Calculated properties

| Crystal | Symmetry | Case | Functional | Remark | Result |
|---|---|---|---|---|---|
| Sc6As5Se | C2/m, monoclinic | - | HSE06 | doubtful: it includes the strain energy of another functional's geometry | ΔH_f -1.7 eV atom⁻¹ |
| indium aluminum telluride (InAlTe2) | R3m, rhombohedral | (11-20)-oriented surface, 10.1 Å thin film | LDA | doubtful: it includes the strain energy of another functional's geometry | surface formation energy 0.3 J m⁻² |
| CuAsTe3(100) surface | Cmc21, orthorhombic | 8.5 Å thin film | optPBE-vdW | doubtful: it includes the strain energy of another functional's geometry | surface formation energy 0.3 J m⁻² |
| thallium gold oxide (TlAu3O6) | C2/m, monoclinic | - | r²SCAN+D3(BJ) | - | computed direct band gap 1.618 eV |
| intermetallic Sc4PdIn3(110) surface | P4/mmm, tetragonal | 9.3 Å thin film | PBEsol | - | N(E) within ~0.2 eV of E_F 0.860 states/eV per atom |
| VTaCSi | P-3m1 | neutral Ta interstitial, 32-atom cell, from the pure elements | HSE06 | doubtful: it includes the strain energy of another functional's geometry | formation energy E_f 2.8 eV |
| intermetallic La2RhSn4 | Amm2, orthorhombic | - | PET-OMat-S (machine-learned potential) | - | ΔH_f -0.7 eV atom⁻¹ |
| LaFeO3 | R-3c | (11-20) surface, 10.9 Å film | r²SCAN | doubtful: it includes the strain energy of another functional's geometry | surface formation energy 0.9 J m⁻² |
| Fe2Zr3Si4 | - | (010) film, about 8 Å thick (on the ordered crystal's own axes), with Cu for the outermost Fe | HSE06 | - | N(E) within ~0.2 eV of E_F 0.317 states/eV per atom |
| palladium selenide (PdSe2) | - | (11-20) film, around 8 angstroms thick, outermost palladium swapped out for tin | SOGGA | doubtful | WF 4.2 eV |
| Ni2SnSb | Pmmn | (001) surface, 13.5 Å film | SevenNet-0 (machine-learned potential) | - | surface formation energy 0.8 J m⁻² |
| bismuth tantalum oxide (Bi3TaO7) | C2221, orthorhombic | - | HSE06 | - | computed largest E_g near the Fermi energy 3.400 eV; computed E_LUMO − E_HOMO 3.400 eV |